DFT results

SevenNet-0 (machine-learned potential) run on GaAuLi2 (#216) finished: E_f = -0.5 eV/atom